With detailed balance with unit sticking on r²SCAN+rVV10//rev-vdW-DF2, we obtain for Al(Me-amd)(CH3)2 adsorbed on Al-terminated θ-CuAl2(001) (Me-amd: N,N'-dimethylacetamidinate) (remark: the same calculation in rev-vdW-DF2 missed its lab check on binding energies; some starts fell apart, so it may be short-lived) a log10 of the rate constant for desorption in s⁻¹ at 200 °C of 0.6. With detailed balance with unit sticking on r²SCAN+rVV10//rev-vdW-DF2, we obtain for Al(CH$_3$CH(CH$_2$)CH$_3$)2F/Al-terminated D0₂₃-ZrAl$_3$(110) (remark: the same calculation in rev-vdW-DF2 missed its lab check on binding energies; some starts fell apart, so it may be short-lived) a log10 of the rate constant for desorption in s⁻¹ at 200 °C of -1.6, a log10 of the rate constant for desorption in s⁻¹ at 300 °C of 1.9 and a log10 of the rate constant for desorption in s⁻¹ at 400 °C of 4.4. With detailed balance with unit sticking on r²SCAN+rVV10//rev-vdW-DF2, we obtain for Zr(CH3)2Cp2 adsorbed on Si-terminated ZrSi2(021) (axes c < a < b) (remark: the same calculation in rev-vdW-DF2 missed its lab check on binding energies) a log10 of the rate constant for desorption in s⁻¹ at 200 °C of 4.3, a log10 of the rate constant for desorption in s⁻¹ at 300 °C of 6.7 and a log10 of the rate constant for desorption in s⁻¹ at 400 °C of 8.4. Calculations on CH$_3$ adsorbed on the Al-terminated NiAl(100) surface with detailed balance with unit sticking on optB88-vdW//rev-vdW-DF2 (remark: the same calculation in rev-vdW-DF2 missed its lab check on binding energies) yield a log10 of the rate constant for desorption in s⁻¹ at 200 °C of -12.2, a log10 of the rate constant for desorption in s⁻¹ at 300 °C of -7.4 and a log10 of the rate constant for desorption in s⁻¹ at 400 °C of -4.1. With detailed balance with unit sticking on RPBE//rev-vdW-DF2, we obtain for Rh(C2H4)2Cp adsorbed on Rh(100) (remark: the same calculation in rev-vdW-DF2 missed its lab check on binding energies; an adsorbate's ring lies on the surface, and has nearly left its metal; some starts fell apart, so it may be short-lived) a log10 of the rate constant for desorption in s⁻¹ at 200 °C of 9.3, a log10 of the rate constant for desorption in s⁻¹ at 300 °C of 10.8 and a log10 of the rate constant for desorption in s⁻¹ at 400 °C of 11.9. Calculations on SiFI3 adsorbed on Si/Ti-terminated C54-TiSi2(131) (axes a < b < c) with detailed balance with unit sticking on RPBE//rev-vdW-DF2 (remark: the same calculation in rev-vdW-DF2 missed its lab check on binding energies; an adsorbate has partly split; close to its periodic image, so may depend on the cell's size; some starts fell apart, so it may be short-lived) yield a log10 of the rate constant for desorption in s⁻¹ at 200 °C of 5.5, a log10 of the rate constant for desorption in s⁻¹ at 300 °C of 7.4 and a log10 of the rate constant for desorption in s⁻¹ at 400 °C of 8.7. With detailed balance with unit sticking on rev-vdW-DF2, we obtain for AlF adsorbed on the Al-terminated Ni$_2$Al$_3$(10-11) surface (remark: this method missed its lab check on binding energies) a log10 of the rate constant for desorption in s⁻¹ at 200 °C of -5.0, a log10 of the rate constant for desorption in s⁻¹ at 300 °C of -1.5 and a log10 of the rate constant for desorption in s⁻¹ at 400 °C of 1.0. With detailed balance with unit sticking on rev-vdW-DF2, we obtain for W(C$_6$H$_6$)$_2$ adsorbed on the Si-terminated (112) surface of tetragonal WSi$_2$ (remark: this method missed its lab check on binding energies) a log10 of the rate constant for desorption in s⁻¹ at 200 °C of 5.2 and a log10 of the rate constant for desorption in s⁻¹ at 300 °C of 7.3. Calculations on AlCpCl2 adsorbed on Al/Cu-terminated η2-CuAl(001) (axes b < c < a) with detailed balance with unit sticking on RPBE//rev-vdW-DF2 (remark: the same calculation in rev-vdW-DF2 missed its lab check on binding energies) yield a log10 of the rate constant for desorption in s⁻¹ at 200 °C of 7.7, a log10 of the rate constant for desorption in s⁻¹ at 300 °C of 9.3 and a log10 of the rate constant for desorption in s⁻¹ at 400 °C of 10.5. Calculations on Hacac adsorbed on Co/Si-terminated CoSi2(110) (Hacac: acetylacetone (enol)) with detailed balance with unit sticking on optB88-vdW//rev-vdW-DF2 (remark: the same calculation in rev-vdW-DF2 missed its lab check on binding energies) yield a log10 of the rate constant for desorption in s⁻¹ at 200 °C of 3.1, a log10 of the rate constant for desorption in s⁻¹ at 300 °C of 6.1 and a log10 of the rate constant for desorption in s⁻¹ at 400 °C of 8.2. With detailed balance with unit sticking on rev-vdW-DF2, we obtain for SiF$_2$(CH$_3$)$_2$(ads) on Pt(111) (remark: this method missed its lab check on binding energies) a log10 of the rate constant for desorption in s⁻¹ at 200 °C of 11.8, a log10 of the rate constant for desorption in s⁻¹ at 300 °C of 12.4 and a log10 of the rate constant for desorption in s⁻¹ at 400 °C of 12.8. With detailed balance with unit sticking on optB88-vdW//rev-vdW-DF2, we obtain for adsorbed SiF$_2$I$_2$ on the silicon-terminated (210) surface of HfSi (indexed with b < c < a) (remark: the same calculation in rev-vdW-DF2 missed its lab check on binding energies; an adsorbate has partly split) a log10 of the rate constant for desorption in s⁻¹ at 200 °C of -4.9, a log10 of the rate constant for desorption in s⁻¹ at 300 °C of -1.2 and a log10 of the rate constant for desorption in s⁻¹ at 400 °C of 1.3. With detailed balance with unit sticking on r²SCAN+rVV10//rev-vdW-DF2, we obtain for adsorbed [Al(N(CH$_3$)$_2$)2(acac)] on the aluminum/ruthenium-terminated (110) surface of RuAl (acac: acetylacetonate) (remark: the same calculation in rev-vdW-DF2 missed its lab check on binding energies; the slab's lower magnetic state isn't used) a log10 of the rate constant for desorption in s⁻¹ at 200 °C of -12.9, a log10 of the rate constant for desorption in s⁻¹ at 300 °C of -6.7 and a log10 of the rate constant for desorption in s⁻¹ at 400 °C of -2.4. With detailed balance with unit sticking on optB88-vdW//rev-vdW-DF2, we obtain for Si(CH$_3$)$_3$(OH)(ads) on W(110) (remark: the same calculation in rev-vdW-DF2 missed its lab check on binding energies) a log10 of the rate constant for desorption in s⁻¹ at 200 °C of 5.5, a log10 of the rate constant for desorption in s⁻¹ at 300 °C of 7.4 and a log10 of the rate constant for desorption in s⁻¹ at 400 °C of 8.7. Calculations on Al(Me-amd)I2 adsorbed on Al/Ir-terminated IrAl(110) (Me-amd: N,N'-dimethylacetamidinate) with detailed balance with unit sticking on rev-vdW-DF2 (remark: this method missed its lab check on binding energies; an adsorbate has partly split; some starts fell apart, so it may be short-lived) yield a log10 of the rate constant for desorption in s⁻¹ at 300 °C of -1.2 and a log10 of the rate constant for desorption in s⁻¹ at 400 °C of 2.1. With detailed balance with unit sticking on r²SCAN+rVV10//rev-vdW-DF2, we obtain for Al(CH$_3$CH(CH$_2$)CH$_3$)2(Me-amd)/CoAl(110) (Al/Co-terminated) (Me-amd: N,N'-dimethylacetamidinate) (remark: the same calculation in rev-vdW-DF2 missed its lab check on binding energies; the program warned about an electronic state; the slab's lower magnetic state isn't used) a log10 of the rate constant for desorption in s⁻¹ at 300 °C of 0.2.